| Compound | Symmetry | System | Method | Remark | Energy of substitution [eV] |
|---|---|---|---|---|---|
| Cd2 S3 Zn1 | #156 | Al substitutional on Zn (Al_{Zn}) (site 1 of 2), on 1 of 6 sublattice sites | PBE | - | 0.41 |
| C2 Ge1 Si1 | #160 | Al substitutional on Si (Al_{Si}), on 1 of 7 sublattice sites | PET-OMAD-S (machine-learned potential) | - | 0.38 |
| As1 Br2 Rb1 Sn2 | #187 | Se substitutional on Br (Se_{Br}), on 1 of 8 sublattice sites | SCAN | doubtful: it includes the strain energy of another functional's geometry | 0.98 |
| Br1 In1 | #63 | Cl substitutional on Br (Cl_{Br}), on 1 of 12 sublattice sites | LDA | doubtful: it includes the strain energy of another functional's geometry | -0.12 |
| Al1 Ga2 In1 O6 | #8 | Cd substitutional on Ga (Cd_{Ga}) (site 1 of 2), on 1 of 6 sublattice sites | PBE | doubtful: it includes the strain energy of another functional's geometry | 4.21 |
| Co1 Ni1 Si3 V1 | #160 | Ti substitutional on vanadium (Ti_{V}), on 1 of 4 sublattice sites | SevenNet-0 (machine-learned potential) | - | -1.13 |
| InGa2Al3N6 | P3m1 | Fe substituting for Ga (site 1 of 2), 1 in 6 | MACE-MPA-0 (machine-learned potential) | - | 2.11 |
| theta-CuGa2 | - | Pb substitutional on Ga (Pb_{Ga}), on 1 of 16 sublattice sites | PBEsol | - | 0.94 |
| wurtzite InN | #186 | Ga substitutional on In (Ga_{In}), on 1 of 18 sublattice sites | LDA | doubtful: it includes the strain energy of another functional's geometry | -0.91 |
| WSeTe | - | Sb substituting for W in a sheet, 1 in 12 | r²SCAN+D3(BJ)-ATM | doubtful: it includes the strain energy of another functional's geometry | 3.49 |
| Hf2 O8 Si1 Sn1 | #119 | Bi substitutional on Sn (Bi_{Sn}), on 1 of 4 sublattice sites | SevenNet-l3i5 (machine-learned potential) | - | 2.75 |
| Al1 Ga5 N5 P1 | #146 | Si substitutional on Ga (Si_{Ga}) (site 2 of 3), on 1 of 10 sublattice sites | SevenNet-l3i5 (machine-learned potential) | - | -0.39 |
| Mo1 W7 | #12 | Zr substitutional on W (Zr_{W}) (site 3 of 4), on 1 of 21 sublattice sites | LAK | doubtful: it includes the strain energy of another functional's geometry | 0.30 |
| Mo1 S1 Se3 W1 | #156 | I substitutional on Se (I_{Se}) (site 2 of 3), on 1 of 12 sublattice sites | LDA | doubtful: it includes the strain energy of another functional's geometry | 1.65 |
| As2 Ga1 In4 Sb3 | #8 | Zn substitutional on In (Zn_{In}) (site 3 of 4), on 1 of 12 sublattice sites | AM05 | doubtful: it includes the strain energy of another functional's geometry | 0.35 |
| berndtite (SnS2) | #164 | Bi substitutional on Sn (Bi_{Sn}), biaxial ε∥ = -2.4% on (0001), doping level 1/9 | LDA | doubtful: it includes the strain energy of another functional's geometry | 1.49 |
| ZrMo3Te8 | Pm | Fe substituting for Mo (site 2 of 3), 1 in 6 | rVV10 | - | 0.82 |
| La2 Pb1 S4 | #122 | Al substitutional on Pb (Al_{Pb}), on 1 of 4 sublattice sites | PBE | doubtful | -0.05 |
| GeSi9 | I-4 | As substituting for Ge, 1 in 4 | PET-MAD-S 1.6 (machine-learned potential) | - | 0.07 |
| Cd5 Hg1 S3 Te3 | #156 | I substitutional on Te (I_{Te}) (site 2 of 3), on 1 of 9 sublattice sites | PBE | doubtful: it includes the strain energy of another functional's geometry | -0.04 |
| MgCdZnO3 | P3m1 | Bi substituting for Mg, under -1% of biaxial strain in the (0001) plane, 1 in 4 | PBEsol | - | 6.04 |
| In2 Se1 Te1 | - | Br substitutional on Te (Br_{Te}) in a sheet, on 1 of 9 sublattice sites | PET-MAD-S 1.6 (machine-learned potential) | - | -0.36 |
| Ga2AlP3 | P3m1 | Fe substituting for Ga (site 1 of 2), 1 in 8 | MACE-MPA-0 (machine-learned potential) | - | 1.38 |
| CuSe2 | Pa-3 | Co substituting for Cu, 1 in 8 | r2SCAN | doubtful: it includes the strain energy of another functional's geometry | -0.57 |